barium yttrium oxide (space group Pnma) by r2SCANh → εs 17.2
wolframite-type manganese molybdate by r2SCAN+U, with HSE06's ε∞ → εs 16.8; vs experimental value: MnMoO4 (C2/m): static permittivity = 8.5 (ceramic, microwave frequency)
yttrium zirconate pyrochlore by r2SCAN → εs 40.5
Mn3WO6 (space group R-3) by r2SCAN+U, with HSE06's ε∞ → εs 29.5